With r2SCAN+D3(BJ)-ATM, we obtain for CsVSe2 (#15) a largest spin moment on one atom of 1.878 μB. With AM05, we obtain for ZnInN (#129) a density of states within about 0.4 eV of the Fermi level of 0.332 states/eV per atom. With HSE06, we obtain for the (100) surface of Li2SrGeS4 (I-42m) (6.5 Å film) an electron affinity of 3.31 eV. Calculations on CsRb2MgBr5(100) surface (#71) (5.2 Å film) with HISS (remark: doubtful: it includes the strain energy of another functional's geometry) yield a surface energy of 0.12 J/m².